Simulation summary

At the r2SCAN with HSE06 band edges level, the Bi_{Ga} defect in GaAl₃P₄ (#215) (an ordered alloy, with the pure elements as reservoirs) (remark: not checked against measurements) shows a formation energy with Fermi level in mid gap of 2.77 eV and a most stable charge with Fermi level in mid gap of 1 e.